{"formula": "amorphous HfO2 surface with an OH density of 6.7 nm⁻²", "case": "reaction [C5H7O2]* + HfCp2Me2 → Me* + [C5H7O2]Hf(C5H5)2Me* (HfCp2Me2 = bis(cyclopentadienyl)dimethylhafnium) at a full inhibitor layer of acetylacetone (enol) (bound by Hacac + OH* → C5H7O2* + H2O; 3.3 per nm²), A = 1.19 nm², P = 10 Pa", "xc": "transition-state theory on HSE06-D3(BJ)//r2SCAN+rVV10", "remark": "not checked against measurements; a higher saddle may lie on the way; a product has no bond to the surface, and might desorb; an unconfirmed saddle; one patch of a glass that a learned potential made; the product can fall back, so it assumes a further step that takes 1 s; with estimated vibrations", "log10 of the net rate per site in s⁻¹, ignoring competing reactions (150 °C)": -17.2, "log10 of the net rate per site in s⁻¹, ignoring competing reactions (250 °C)": -14.9, "log10 of the net rate per site in s⁻¹, ignoring competing reactions (350 °C)": -14.8}
{"formula": "bare W(110) surface", "case": "reaction Hf(MeCp)2Me(OMe) → Hf(MeCp)2(OMe)* + Me* (Hf(MeCp)2Me(OMe) = methoxo(methyl)bis(methylcyclopentadienyl)hafnium) at a full inhibitor layer of 3-hexyne (bound by hexyne → C6H9* + ½ H2; 3.4 per nm²), less one molecule per cell,, A = 1.48 nm², P = 10 Pa", "xc": "transition-state theory on r2SCAN+rVV10", "remark": "not checked against measurements; from a constrained structure, not a true saddle; the product can fall back, so it assumes a further step that takes 1 s; with estimated vibrations", "log10 of the net rate per site in s⁻¹, ignoring competing reactions (150 °C)": -22.1, "log10 of the net rate per site in s⁻¹, ignoring competing reactions (250 °C)": -21.2, "log10 of the net rate per site in s⁻¹, ignoring competing reactions (350 °C)": -20.5}
{"formula": "amorphous Si3N4 with 4.3 NH2 and 4.3 NH per nm², carrying the product of Mo(cht)(CO)3 → Mo(cht)(CO)2* + CO", "case": "reaction Mo(cht)(CO)2* + H2 → Mo(cht)(CO)2(H2) (which leaves the surface), 1.16 nm² cell, gas at 10 Pa", "xc": "transition-state theory on rev-vdW-DF2//r2SCAN+rVV10", "remark": "not checked against measurements; a lower path may exist; its edge-sharing tetrahedra may be unusually reactive; one patch of a glass that a learned potential made; the slab has a lower form", "log10 of the net rate per site in s⁻¹, ignoring competing reactions (150 °C)": -8.5, "log10 of the net rate per site in s⁻¹, ignoring competing reactions (250 °C)": -6.1, "log10 of the net rate per site in s⁻¹, ignoring competing reactions (350 °C)": -4.5, "log10 of the net rate per site in s⁻¹, ignoring competing reactions (450 °C)": -3.3}
{"formula": "amorphous SiO2 with 4.1 OH per nm²", "case": "reaction [C7H17NO2Si]H* + MoCl5 → [C7H17NO2Si]MoCl4* + HCl at a full inhibitor layer of (3-aminopropyl)triethoxysilane (bound by APTES + H* → SiC7H18NO2* + C2H6O; 1.4 per nm²), 1.45 nm² cell, gas at 10 Pa", "xc": "transition-state theory on rev-vdW-DF2//r2SCAN+rVV10", "remark": "not checked against measurements; an unconfirmed saddle; one patch of a glass that a learned potential made; the separated products may be too high; the slab has a lower form; with estimated vibrations", "log10 of the net rate per site in s⁻¹, ignoring competing reactions (250 °C)": 1.6, "log10 of the net rate per site in s⁻¹, ignoring competing reactions (400 °C)": 1.2, "log10 of the net rate per site in s⁻¹, ignoring competing reactions (550 °C)": 1.0}
{"formula": "bare Ru(0001) surface", "case": "reaction C5H14NSi* + NH3 → SiMe3(NMe2) + NH2* at a full inhibitor layer of (dimethylamino)trimethylsilane (bound by SiMe3(NMe2) → SiC5H14N* + ½ H2; 1.9 per nm²), A = 1.57 nm², P = 10 Pa", "xc": "transition-state theory on rev-vdW-DF2//r2SCAN+rVV10", "remark": "r2SCAN+rVV10 missed its lab check on layers' densities and losses; the loss may only thin the layer", "log10 of the net rate per site in s⁻¹, ignoring competing reactions (150 °C)": -7.5, "log10 of the net rate per site in s⁻¹, ignoring competing reactions (250 °C)": -5.8, "log10 of the net rate per site in s⁻¹, ignoring competing reactions (350 °C)": -4.6, "log10 of the net rate per site in s⁻¹, ignoring competing reactions (450 °C)": -3.7}
{"formula": "bare Cu(111) surface", "case": "reaction Ru(dmbd)(CO)3 → Ru(dmbd)(CO)2* + CO* (Ru(dmbd)(CO)3 = tricarbonyl(2,3-dimethylbutadiene)ruthenium) at a full inhibitor layer of pyridine (bound by pyridine → C5H4N* + ½ H2; 4.7 per nm²), A = 1.48 nm², P = 10 Pa", "xc": "transition-state theory on r2SCAN+rVV10", "remark": "not checked against measurements; from a constrained structure, not a true saddle; the final products' energy is unknown; with estimated vibrations", "log10 of the net rate per site in s⁻¹, ignoring competing reactions (150 °C)": -40.3, "log10 of the net rate per site in s⁻¹, ignoring competing reactions (250 °C)": -33.3, "log10 of the net rate per site in s⁻¹, ignoring competing reactions (350 °C)": -28.5}
{"formula": "amorphous TiO2 surface with an OH density of 4.1 nm⁻²", "case": "reaction O-H* + Ru(EtCp)2 → O-Ru(EtCp)* + EtCpH (Ru(EtCp)2 = bis(ethylcyclopentadienyl)ruthenium) at a full inhibitor layer of 3-hexyne (bound by hexyne + H* → C6H11*; 2.7 per nm²), A = 1.46 nm², P = 10 Pa", "xc": "transition-state theory on rev-vdW-DF2//r2SCAN+rVV10", "remark": "not checked against measurements; an unconfirmed saddle; one patch of a glass that a learned potential made; the separated products may be too high; with estimated vibrations", "log10 of the net rate per site in s⁻¹, ignoring competing reactions (150 °C)": -35.1, "log10 of the net rate per site in s⁻¹, ignoring competing reactions (250 °C)": -28.7, "log10 of the net rate per site in s⁻¹, ignoring competing reactions (350 °C)": -24.3}
{"formula": "hydroxylated m-ZrO2(-111) slab carrying 4.5 bridging OH per nm²", "case": "reaction O-H* + hexyne → O-(hexyne·H)* (hexyne = 3-hexyne), A = 1.33 nm², P = 10 Pa", "xc": "transition-state theory on rev-vdW-DF2//r2SCAN+rVV10", "remark": "this method missed its lab check on sticking probabilities; a lower path may exist; the product can fall back, so it assumes a further step that takes 1 s", "log10 of the net rate per site in s⁻¹, ignoring competing reactions (150 °C)": -6.7, "log10 of the net rate per site in s⁻¹, ignoring competing reactions (250 °C)": -5.8, "log10 of the net rate per site in s⁻¹, ignoring competing reactions (350 °C)": -7.0, "log10 of the net rate per site in s⁻¹, ignoring competing reactions (450 °C)": -8.1}
{"formula": "bare Co(0001) surface", "case": "reaction C6H17N2Si* + H2 → SiMe2(NMe2)2 + H* at a full inhibitor layer of bis(dimethylamino)dimethylsilane (bound by SiMe2(NMe2)2 → SiC6H17N2* + ½ H2; 0.7 per nm²), A = 1.47 nm², P = 10 Pa", "xc": "transition-state theory on optB88-vdW//r2SCAN+rVV10", "remark": "r2SCAN+rVV10 missed its lab check on layers' densities and losses; a higher saddle may lie on the way; includes a rearrangement of the surface", "log10 of the net rate per site in s⁻¹, ignoring competing reactions (150 °C)": 1.2, "log10 of the net rate per site in s⁻¹, ignoring competing reactions (250 °C)": 2.0, "log10 of the net rate per site in s⁻¹, ignoring competing reactions (350 °C)": 2.6, "log10 of the net rate per site in s⁻¹, ignoring competing reactions (450 °C)": 3.0}
{"formula": "bare TiN(100)", "case": "reaction Mo(MeCp)(CO)2(NO) → O* + C8H7MoNO2* (Mo(MeCp)(CO)2(NO) = dicarbonyl(methylcyclopentadienyl)(nitrosyl)molybdenum) at a full inhibitor layer of bis(dimethylamino)dimethylsilane (bound by SiMe2(NMe2)2 → SiC4H12N* + C2H6N*; 1.1 per nm²), less one molecule per cell,, 1.78 nm² cell, gas at 10 Pa", "xc": "transition-state theory on r2SCAN+rVV10", "remark": "not checked against measurements; an unconfirmed saddle; its electronic state is in doubt; with estimated vibrations", "log10 of the net rate per site in s⁻¹, ignoring competing reactions (150 °C)": 4.2, "log10 of the net rate per site in s⁻¹, ignoring competing reactions (250 °C)": 4.0, "log10 of the net rate per site in s⁻¹, ignoring competing reactions (350 °C)": 3.6}
{"formula": "bare Mo(110) surface", "case": "reaction MoO2Cl2 → MoO2Cl* + Cl* at a full inhibitor layer of methanesulfonic acid (bound by MeSO3H → CH3SO3* + ½ H2; 5.9 per nm²), less one molecule per cell,, A = 1.54 nm², P = 10 Pa", "xc": "transition-state theory on rev-vdW-DF2//r2SCAN+rVV10", "remark": "not checked against measurements; its electronic state is in doubt; the inhibitors move aside, over an unknown barrier; the product can fall back, so it assumes a further step that takes 1 s; the reference layer relaxed to a lower form; with estimated vibrations", "log10 of the net rate per site in s⁻¹, ignoring competing reactions (250 °C)": -10.3, "log10 of the net rate per site in s⁻¹, ignoring competing reactions (400 °C)": -11.2, "log10 of the net rate per site in s⁻¹, ignoring competing reactions (550 °C)": -11.7}
{"formula": "dimerized Si(100)-(2×1) slab bearing one OH per dimer along one side of the row and one H per dimer along the other", "case": "reaction OH* + BuSH → SBu* + H2O (BuSH = butanethiol), A = 1.18 nm², P = 10 Pa", "xc": "transition-state theory on r2SCAN+rVV10", "remark": "this method missed its lab check on sticking probabilities", "log10 of the net rate per site in s⁻¹, ignoring competing reactions (150 °C)": -7.8, "log10 of the net rate per site in s⁻¹, ignoring competing reactions (250 °C)": -6.7, "log10 of the net rate per site in s⁻¹, ignoring competing reactions (350 °C)": -5.9, "log10 of the net rate per site in s⁻¹, ignoring competing reactions (450 °C)": -5.3}
{"formula": "amorphous Al2O3 surface with an OH density of 7.2 nm⁻²", "case": "reaction Mo(MeCp)(CO)2(NO) → Mo(MeCp)(CO)(NO)* + CO (Mo(MeCp)(CO)2(NO) = dicarbonyl(methylcyclopentadienyl)(nitrosyl)molybdenum) at a full inhibitor layer of acetylacetone (enol) (bound by Hacac + OH* → C5H7O2* + H2O; 3.6 per nm²), less one molecule per cell,, A = 1.11 nm², P = 10 Pa", "xc": "transition-state theory on ωB97M-V//r2SCAN+rVV10", "remark": "not checked against measurements; one patch of a glass that a learned potential made; the slab has a lower form; with estimated vibrations", "log10 of the net rate per site in s⁻¹, ignoring competing reactions (150 °C)": -16.2, "log10 of the net rate per site in s⁻¹, ignoring competing reactions (250 °C)": -13.6, "log10 of the net rate per site in s⁻¹, ignoring competing reactions (350 °C)": -11.9}
{"formula": "wurtzite CoO(0001) with 5.7 bridging OH per nm² (a model of cobalt's native oxide)", "case": "reaction O-H* + MoO2Cl2 → O-MoO2Cl* + HCl at a full inhibitor layer of acetic acid (bound by AcOH + OH* → C2H3O2* + H2O; 5.7 per nm²), less one molecule per cell,, 1.40 nm² cell, gas at 10 Pa", "xc": "transition-state theory on HSE06-D3(BJ)//r2SCAN+rVV10", "remark": "not checked against measurements; a higher saddle may lie on the way; with estimated vibrations", "log10 of the net rate per site in s⁻¹, ignoring competing reactions (250 °C)": 4.2, "log10 of the net rate per site in s⁻¹, ignoring competing reactions (400 °C)": 4.2, "log10 of the net rate per site in s⁻¹, ignoring competing reactions (550 °C)": 4.1}
{"formula": "H/Si0.5Ge0.5(100)-(2×1) (two H per dimer, one on each atom)", "case": "reaction Ge-H* + Si2H6 → Ge-SiH3* + SiH4, A = 1.22 nm², P = 10 Pa", "xc": "transition-state theory on r2SCAN+rVV10", "remark": "this method missed its lab check on sticking probabilities; one random arrangement of the alloy; with estimated vibrations", "log10 of the net rate per site in s⁻¹, ignoring competing reactions (150 °C)": -20.0, "log10 of the net rate per site in s⁻¹, ignoring competing reactions (250 °C)": -16.0, "log10 of the net rate per site in s⁻¹, ignoring competing reactions (350 °C)": -13.2, "log10 of the net rate per site in s⁻¹, ignoring competing reactions (450 °C)": -11.2}